Calculated properties

SevenNet-l3i5 (machine-learned potential) predicts that Fe substituting for Mn in CsMnCl3 [Pm-3m] (1 in 8) has a substitution energy of 1.63 eV.
r2SCAN+D3(BJ) predicts that a niobium substitutional on molybdenum (site 2 of 3) in Mo3S7TeW [Pm, #6] (1-in-12 replacement) has a substitution energy of -0.57 eV.
SG4 predicts that a gallium substitutional on germanium in Al3Ca3Ge2Pd [P31m, #157] (1-in-6 replacement) (remark: doubtful: it includes the strain energy of another functional's geometry) has a substitution energy of 0.73 eV.
rVV10 predicts that an indium substitutional on germanium in Ge4N8SiSn [I-4, #82] (1-in-8 replacement) (remark: doubtful: it includes the strain energy of another functional's geometry) has a substitution energy of 1.47 eV.
r2SCAN+rVV10 predicts that a tin substitutional on bismuth in AlBiF6 [R-3, #148] (1-in-4 replacement) has a substitution energy of 0.91 eV.
r2SCAN+SOC predicts that a lead substitutional on tin in BiLa3Sn4 [I4/mcm, #140] (1-in-16 replacement) (remark: doubtful: it includes the strain energy of another functional's geometry) has a substitution energy of 0.13 eV.
MS-PBEl gives Si substituting for In in InAsS [P21/m] (1 in 8) (remark: doubtful: it includes the strain energy of another functional's geometry) a substitution energy of 1.26 eV.
r²SCAN predicts that a palladium substitutional on iridium in FeGaIrTi [F-43m, #216] (1-in-8 replacement) (remark: doubtful) has a substitution energy of 0.96 eV.
GGA-PBEsol predicts that Sb substituting for S (site 2 of 5) in Hf2Sn2S5Se3 [Pm] (1 in 10) (remark: doubtful: it includes the strain energy of another functional's geometry) has a substitution energy of 2.95 eV.
GGA-PBEsol predicts that Nb substituting for Mo in D019 MoCo3 [P63/mmc] (1 in 6) has a substitution energy of -0.53 eV.
r²SCAN predicts that a sodium substitutional on potassium in K2Te3 [Pnma, #62] (1-in-24 replacement) has a substitution energy of 0.53 eV.
r2SCAN+D4 gives a gallium substitutional on mercury in HgMg3Se4 [P-43m, #215] (1-in-4 replacement) a substitution energy of 0.24 eV.